r2SCAN gives a Hf_Zn center in rhombohedral ZnInGaO₄ (R3m, No. 160) (ordered model, charge +2) a nearest-neighbor Hf–O distance (3 O atoms) of 1.97 Å, a spring constant along the Hf–O axis for each of the 3 nearest O atoms of 16.1 eV/Å², a separation between hafnium and its 4th closest neighboring oxygen atom of 1.98 Å, a Hf–O stretching force constant for the 4th nearest O atom of 14.4 eV/Å², a separation between hafnium and its 5th closest neighboring oxygen atom of 2.31 Å and a Hf–O stretching force constant for the 5th nearest O atom of 1.0 eV/Å².
HSE06 gives a Hf_Ga center in beta-Ga₂O₃ (octahedral Ga site, charge +1) a nearest-neighbor Hf–O distance (2 O atoms) of 2.01 Å, a spring constant along the Hf–O axis for each of the 2 nearest O atoms of 11.4 eV/Å², a Hf–O distance (3rd nearest O atom) of 2.02 Å, a Hf–O stretching force constant for the 3rd nearest O atom of 10.0 eV/Å², a separation between hafnium and its 4th closest neighboring oxygen atom of 2.10 Å and a Hf–O stretching force constant for the 4th nearest O atom of 6.3 eV/Å².